Computed values

bare W(110) surface, one impact of a neutral 35 eV Ar atom, incident along the normal, on a line that passes 0.87 Å from W at the top and 0.84 Å from W 2.1 Å below the top, slab at 0 K, depths below the host's highest atom, negative above it by r²SCAN molecular dynamics (remark: one trajectory, not a mean) => kinetic energy of the projectile (at 29 fs) 10.99 eV, kinetic energy of the projectile (at 36.6 fs) 14.85 eV, kinetic energy of the projectile (at 51.9 fs) 18.62 eV, kinetic energy of the projectile (at 65.2 fs) 20.36 eV, kinetic energy of the projectile (at 71.8 fs) 20.54 eV, kinetic energy of the projectile (at 84.8 fs) 20.57 eV
bare Pt(111) surface, one impact of a neutral 6.8 eV Xe atom, incident at 30° from the normal, on a line that passes 1.76 Å from Pt at the top and 1.02 Å from Pt at the top, slab at 0 K, depths below the host's highest atom, negative above it by r²SCAN molecular dynamics (remark: one trajectory, not a mean) => kinetic energy of the projectile (at 1.3 fs) 6.85 eV, kinetic energy of the projectile (at 24 fs) 6.90 eV, kinetic energy of the projectile (at 44.4 fs) 6.92 eV, kinetic energy of the projectile (at 64.9 fs) 6.66 eV, kinetic energy of the projectile (at 86.5 fs) 4.95 eV, kinetic energy of the projectile (at 96.5 fs) 3.85 eV